First-principles data

Fe2CrAl (space group P4mm) by DFT (r2SCAN) => density of states at the Fermi level 0.43 per eV per atom